Computed values

| Formula | Space group | System | Theory | Remark | Result |
|---|---|---|---|---|---|
| gaseous GeCl2(OH)2 | - | name: dichlorodihydroxygermane | ωB97M-V without VV10//ωB97X-D3(BJ) | not checked against measurements | orientationally averaged static electronic polarizability 9.62 Å³ |
| Al(CH3)2Cl* → Al(CH3)Cl* + CH3* on the Al/Ni-terminated NiAl(110) surface with 12.8 preadsorbed Al atoms/nm² | - | 0.94 nm² cell | rev-vdW-DF2 | this method missed its lab check on clean surfaces' barriers | forward activation barrier from the adsorbed reactant 0.14 eV; apparent activation barrier, referenced to the gas-phase reactant -1.06 eV; ΔE_a,app (covered − clean), with gas-phase reference states -0.17 eV |
| ligand-exchange reaction MoOCl3 + SiH3N(CH3)2 → MoO(N(CH3)2)Cl2 + SiH3Cl in the gas phase | - | - | PBE0-D3(BJ)//ωB97X-D3(BJ) | not checked against measurements | ΔH‡(298 K) relative to separated reactants on the doublet surface -31.5 kJ/mol |
| amorphous Al2O3 surface with an OH density of 7.2 nm⁻² | - | reaction [C8H17S]* + MoO2Cl2 → Cl* + [C8H17S]MoO2Cl at a full inhibitor layer of 1-octanethiol (bound by OctSH + OH* → C8H17S* + H2O; 4.5 per nm²), 1.11 nm² cell | r2SCAN+rVV10 | not checked against measurements; one patch of a glass that a learned potential made; the slab has a lower form | reaction energy from the separated reactants to the adsorbed products -0.94 eV; reaction energy from the separated reactants to the separated products 0.26 eV |
| the gas-phase dissociative electron attachment e⁻ + MoO2(acac) → MoO(acac)⁻ + O | - | acac: acetylacetonato | ωB97M-V//ωB97X-D3(BJ) | not checked against measurements; spin-contaminated | 0 K thermochemical limit for the reaction 5.40 eV |
| Si(110):H | - | reaction GeCl2(g) + H* → GeHCl2* (insertion in a surface bond) at a surface Si atom, 1.25 nm² cell | transition-state theory on RPBE//r2SCAN+rVV10 | not checked against measurements | log10 of the gas-surface reaction rate in s⁻¹ per free site at a reactant gas pressure of 1 Torr and 400 °C -10.5; log10 of the gas-surface reaction rate in s⁻¹ per free site at a reactant gas pressure of 1 Torr and 600 °C -7.7; log10 of the gas-surface reaction rate in s⁻¹ per free site at a reactant gas pressure of 1 Torr and 800 °C -5.9; log10 of the gas-surface reaction rate in s⁻¹ per free site at a reactant gas pressure of 1 Torr and 1000 °C -4.7 |
| monoclinic hafnium(IV) oxide | P2_1/c | Nb at the Hf position paired with an O vacancy, on the O site with 3 Hf neighbours at a mean 2.08 Å, net spin 0 μB at charge +3 and 1 μB at charge +2 | DD-r2SCAN | the pair isn't bound at some charges; the host also self-traps holes; such values missed their lab check | E_em for hole capture at q = +2 (vertical, if radiative) 2.31 eV; E_abs for hole photoemission to the valence band from q = +3 (vertical) 4.60 eV |
| tetragonal (P42/nmc) HfO2 with Al on 6.25% of the cation sites and Nb on 6.25% of the cation sites | - | clamped to the polar phase's (001) plane at -2% biaxial strain, in its own lowest orientation, one quasi-random Hf28Al2Nb2O64 cell | HSE06 on r2SCAN+rVV10 geometries | not checked against measurements; the tetragonal cell is distorted, and is tetragonal only on average | calculated E_gap (counting any defect levels) 4.91 eV |
| bare TiN(100) slab | - | trimethoxy(phenyl)silane adsorbed, 1.16 nm² cell | transition-state theory on r2SCAN+rVV10 | not checked against measurements; crowded by its periodic images | Arrhenius activation energy of molecular desorption at 250 °C 2.42 eV; lg(A/s⁻¹) for desorption of the undissociated molecule, T = 250 °C 22.8; log10 k_des (k_des in s⁻¹) for desorption of the intact molecule at 150 °C -6.1; log10 k_des (k_des in s⁻¹) for desorption of the intact molecule at 250 °C -0.5; log10 k_des (k_des in s⁻¹) for desorption of the intact molecule at 350 °C 3.2; log10 k_des (k_des in s⁻¹) for desorption of the intact molecule at 450 °C 5.8 |
| amorphous In-Ga-Zn-O (In:Ga:Zn = 1:4:1) | - | Ga atom (bonded to 5 O; 3.67 Å from the defect) at interstitial H (charge -1; as a hydroxyl; nearest metals Ga at 2.4 Å, Ga at 2.5 Å, Ga at 2.9 Å, In at 3.1 Å and Ga at 3.3 Å) | DFT (r2SCAN) | not checked against measurements; a learned potential made the glass; metals trap two of the electrons, and in HSE06 such forms are almost never as stable as charge +1; without the cell's charged background, about 0.2 eV higher per unit of positive charge; with the core hole its sign may differ | initial-state gallium 1s core-electron binding energy minus its mean value in the film without defects -0.47 eV; Ga 1s binding energy shift without final-state effects, relative to the same atom in the absence of the defect -0.09 eV |
| amorphous SiO2 surface with an OH density of 4.1 nm⁻² | - | reaction O-H* + Ru(EtCp)2 → O-Ru(EtCp)* + EtCpH (Ru(EtCp)2 = bis(ethylcyclopentadienyl)ruthenium) at a full inhibitor layer of trimethoxy(propyl)silane (bound by Si(nPr)(OMe)3 + H* → SiC5H13O2* + CH4O; 2.8 per nm²), 1.45 nm² cell, gas at 10 Pa | transition-state theory on HSE06-D3(BJ)//r2SCAN+rVV10 | not checked against measurements; from a constrained structure, not a true saddle; one patch of a glass that a learned potential made; the final products' energy is unknown; the slab has a lower form; with estimated vibrations | log10 of the net rate per site in s⁻¹ at 150 °C, for this reaction in the absence of competing ones -80.8; log10 of the net rate per site in s⁻¹ at 250 °C, for this reaction in the absence of competing ones -66.0; log10 of the net rate per site in s⁻¹ at 350 °C, for this reaction in the absence of competing ones -55.9 |
| Rh + Au system (two neutral atoms in free space) | - | lowest electronic state found, relative to the separate atoms | scalar-relativistic CCSD(T) | not checked against measurements | interaction energy at a separation of 0.4 Å 7993.0 eV; interaction energy at a separation of 1 Å 269.5 eV; interaction energy at a separation of 1.1 Å 169.9 eV; interaction energy at a separation of 1.2 Å 109.2 eV; interaction energy at a separation of 1.3 Å 70.27 eV; interaction energy at a separation of 1.4 Å 45.09 eV |
| SiGe (F-43m) with Ga on 3.7% of the Si sites (8.7×10²⁰ cm⁻³) | - | ordered alloy, periodic array of neutral dopants, at the undoped r2SCAN lattice, no spin-orbit coupling | LAK on r2SCAN geometries | not checked against measurements | VBM position above E_F 0.318 eV; CBM position above E_F 1.333 eV |
| wurtzite GaN with 12.5% Mg and 12.5% Ti on the cation sublattice | - | stress-free, one quasi-random Ga36Mg6Ti6N48 cell | DFT (r2SCAN) | not checked against measurements | thickness coupling coefficient kt² 3.1 % |
| breaking of the Si-O bond in a cluster model of SiO2, Si(OH)3-OSiH3, on reaction with HF in the aqueous phase | - | 4 further explicit waters, etchant at 1 mol/L, associative path | LC-ωPBE-D3(BJ)/SMD//B3LYP-D4 | this method missed its lab check | G_rel of the reactant complex (RC) at 25 °C, with the infinitely separated reactants set to zero 25.1 kJ/mol; G(TS1) − G(separated reactants) for Si–F formation at 25 °C 60.3 kJ/mol; free-energy difference at 25 °C (first intermediate, an adduct, minus separated reactants) 43.9 kJ/mol; ΔG(IM2) relative to isolated reactants (adduct, T = 25 °C) 43.7 kJ/mol; Gibbs energy ΔG of the post-reactive complex relative to the reactants at infinite separation (25 °C) 19.3 kJ/mol |
| tetragonal dimolybdenum nitride (Mo2N) | I4_1/amd | free-standing wire, 0.46 nm across and running along [100],, 6 atoms per repeat, as Mo4N2 | PBEsol on rescaled r2SCAN geometries | run without spin, though it may be magnetic | DOS at E_F 1.20 states/(eV atom) |